Simulation summary

Task: estimate the r²SCAN result for Ga20O48Sc11V (F222, orthorhombic).
Answer: atomic volume 11 Å^3/atom

Q: What does r²SCAN give for FO4Rb3 (Immm, orthorhombic)?
A: The atomic volume is 21 Å^3/atom.

Q: What does r2SCANh give for FeHgMg14O32Si8 (P-1, triclinic)?
A: The atomic volume is 10 Å^3/atom.

Task: estimate the r²SCAN result for Pt3Sc2Sr (Pnma, orthorhombic).
Answer: atomic volume 21 Å^3/atom

Task: estimate the r2SCAN+rVV10 result for Ca4Sb3 (I-43d, cubic).
Answer: atomic volume 30 Å^3/atom

Q: What does r2SCAN+rVV10 give for Cl3La3Pd (I4132, cubic)?
A: The atomic volume is 30 Å^3/atom.

Task: estimate the r²SCAN result for ScCo3Al2 (P-3m1).
Answer: atomic volume 13 Å^3/atom

Q: What does r2SCAN+rVV10 give for CsSbO3 (R-3)?
A: The atomic volume is 19 Å^3/atom.